BLYP gives the (100) surface of TaPt2Ni (Pmmn) (6.6 Å film) (remark: doubtful: it includes the strain energy of another functional's geometry) a surface energy of 1.50 J/m^2.
LDA predicts that CsRbO (#160) (remark: doubtful: it includes the strain energy of another functional's geometry) has a formation energy of -1.24 eV/atom.
TM gives the (110) surface of CuAuSn (F-43m) (10.7 Å film) a WF of 4.58 eV.
PBEsol+SOC gives MnIr$_2$Al$_4$ (#166) a calculated bandgap energy of 0.00 eV.
BLYP gives MoPd$_5$ (#65) a density of electronic states g(E) within roughly 0.4 eV on either side of the Fermi level of 0.946 states/eV per atom.
LDA gives ordered Ba$_2$Si$_{0.5}$Ge$_{0.5}$O$_4$ (#6) a volume per atom of 16.5 A^3/atom.
HSE03 gives N$_2$S$_3$Cl$_2$ (#4) a calculated bandgap energy of 2.54 eV.
r²SCAN predicts that Sc$_5$ZrAu$_4$ (110) (#123) (7.0-Å-thick slab) has a surface energy of 1.25 J/m^2.
HSE03 predicts that RbInPo (110) (#63) (8.9-Å-thick slab) has a calculated bandgap energy of 0.57 eV.
HISS predicts that V$_5$S$_4$ (#87) has a density of electronic states g(E) within roughly 0.4 eV on either side of the Fermi level of 0.316 states/eV per atom.
PET-MAD-S 1.6 (machine-learned potential) predicts that ordered Cd$_{0.8}$Zn$_{0.2}$S$_{0.2}$Te$_{0.8}$ (#44) has a volume per atom of 31.7 A^3/atom.
GGA-PBEsol predicts that HT-TiPtGe (010) (#62) (5.8-Å-thick slab) has a density of electronic states g(E) within roughly 0.2 eV on either side of the Fermi level of 1.061 states/eV per atom.